Computed values

At the PBEsol on r²SCAN+rVV10 geometries level, the 8-formula-unit perovskite SrZrO3 cell containing 1 Mg and 2 Nb in place of Zr atoms (minimum-energy configuration among those sampled, fully optimized, P-1 symmetry, a ≤ b ≤ c in pseudocubic notation) (remark: not checked against measurements) shows a mean Z*aa(Nb) of 7.24 e, a ⟨Z*bb⟩ of Nb of 6.60 e, a Born effective charge along c averaged over all Nb ions of 6.61 e, a mean Z*aa(Zr) of 5.94 e, a ⟨Z*bb⟩ of Zr of 6.05 e and a Born effective charge along c averaged over all Zr ions of 6.05 e.